First-principles data

Compound	Symmetry	System	Functional	Remark	Result
bixbyite In2O3	Ia-3	Li on In's site, C2-symmetric In site, charge +1, 1 unpaired electron, no free-carrier scattering, 1e20 defects/cm³	HSE06 (partly with r²SCAN force constants) + T-matrix and Boltzmann transport	the same calculation in r2SCAN missed its lab check on dopants that give free carriers; the defect's scattering is probably a little low; leaves out scattering by the defect's spin or reorientation; rough, as an atom is too loosely held to be harmonic	mean phonon-defect scattering rate τ⁻¹ at 0.5 THz from the force-constant perturbation VK alone 0.11 ns⁻¹; mean phonon-defect scattering rate τ⁻¹ at 1 THz from the force-constant perturbation VK alone 2.2 ns⁻¹; mean phonon-defect scattering rate τ⁻¹ at 1.5 THz from the force-constant perturbation VK alone 53 ns⁻¹; mean phonon-defect scattering rate τ⁻¹ at 2 THz from the force-constant perturbation VK alone 75 ns⁻¹; mean phonon-defect scattering rate τ⁻¹ at 3 THz from the force-constant perturbation VK alone 130 ns⁻¹; mean phonon-defect scattering rate τ⁻¹ at 4 THz from the force-constant perturbation VK alone 130 ns⁻¹
hydroxyl-terminated hexagonal La2O3(0001) with a surface OH density of 10.0 nm⁻²	-	reaction O-H* + AlEt3 → O-AlEt2* + C2H6 (first ligand exchange), A = 1.20 nm² per surface cell	r²SCAN+rVV10	-	transition-state interatomic distance of the H–C bond made in the reaction 1.65 Å; transition-state interatomic distance of the Al–O bond made in the reaction 1.89 Å; TS bond length of the O–H bond that is cleaved 1.06 Å; TS bond length of the Al–C bond that is cleaved 2.33 Å; lower bound on the magnitude of the imaginary frequency at the transition state 334 cm^-1
antipolar orthorhombic (Pbca) Hf0.5Zr0.5O2 with Se on 3.12% of the anion sites	-	no applied stress, one SQS realization with cell contents Hf16Zr16O62Se2	HSE06 on r²SCAN+rVV10 geometries	not checked against measurements	offset of the highest occupied level from that of the polar Pca2_1 phase, aligned at the anions 0.00 eV; CBM relative to the polar Pca21 phase's CBM, anion-aligned -0.10 eV
intermediate in the aqueous cleavage of the Si-N bond of Si(OH)3-NHSiH3 (a cluster model of silicon nitride) by water	-	6 further explicit waters, in pure water, associative path; at this point: adduct	B3LYP-D4/C-PCM	-	length of the Si–N bond to the leaving group 1.984 Å
bare TiO2-terminated tetragonal SrTiO3(001)	-	etch step *TiF3 + HF(g) → *TiF3-F + H (on 1 O), where F is shared with Ti, Sr and Sr (HF splitting its H-F bond; once the site has reacted with 3 HF), surface area of 1.21 nm² per cell	ωB97M-V//r²SCAN+rVV10	not checked against measurements; other bonds change too; the product isn't quite the equation's	reaction energy relative to the separated reactants -1.65 eV
hydroxylated m-ZrO2(001) at a bridging OH coverage of 7.5 nm⁻²	-	surface Zr atom (bonded to 6 O, and to O of the adsorbate; 1.1 Å below the adsorbate-free surface's top heavy atom) beside the adsorbed product of the step O-Hf(NMe2)3* + H2O → O-Hf(NMe2)2(OH)* + HNMe2 (earlier: Hf(NMe2)4 binds at O-H and loses NMe2 as HNMe2), θ = 0.93 nm⁻²	PBEsol ΔSCF on r²SCAN+rVV10 geometries	its lab check passed, but had no case like this; its calibration, in a metal, may not carry over; the product may have lower forms; less sure for a transition metal in a compound	EB(Zr 3d5/2) (adsorbate-free surface E_vac = 0, calibrated to one experimental line) 186.18 eV
amorphous SiO2 with 4.1 OH/nm²	-	band of the Si-O stretch of OH bonded to Si (mixed with the motion of the slab's own bonds; 4 modes per cell) at the reacting site after the step O-H* + SiMe3(NEt2) → O-SiMe2(NEt2)* + CH4, in-plane cell area of 1.5 nm²	rev-vdW-DF2	such values missed their lab check in r2SCAN+rVV10; one small patch, and a learned potential made the glass; the product may have lower forms	harmonic freq. (intensity-weighted avg.) 942 cm^-1
a free-standing (-201) film of 6 cation layers cut from θ (C2/m) Al2O3	-	indexed on a 11.8 × 2.9 × 5.6 Å cell, 2×1 cell, with 2 HF taken up on each face per 41 Å² cell	r²SCAN+rVV10	not checked against measurements	surface energy σ (mean of both faces, relative to the crystal and free HF at 0 K) -0.31 J/m^2; energy with respect to the bulk α phase (corundum, R-3c) and gas-phase HF at 0 K 11.6 meV per cation; energy of the parent polymorph referenced to bulk α (corundum, R-3c) 76.9 meV per cation; binding energy per adsorbed HF relative to the pristine film (negative for favorable binding) -2.480 eV